| crystal | space group | theory | volume [Å³ per atom] |
|---|---|---|---|
| lithium molybdenum sulfide Li$_{2}$Mo$_{3}$S$_{4}$ | P1 | r2SCAN meta-GGA | 16 |
| Ba$_{4}$ORbSb$_{3}$ | I4/mcm | r2SCAN meta-GGA | 38 |